| formula | space group | case | functional | remark | result |
|---|---|---|---|---|---|
| w-BN | P63mc | +2% uniaxial strain along [0001], other dimensions held | PET-MAD-S 1.6+D3(BJ) (machine-learned potential) | - | ΔE vs. the undeformed cell 7.331 meV per atom; uniaxial stress σ (positive in tension) 19.41 GPa |
| Ta-Ti-W compound TaTiW2 | F-43m, no. 216 | - | SevenNet-0 (machine-learned potential) | without LO-TO splitting | highest optical phonon frequency at Γ 186 cm⁻¹ |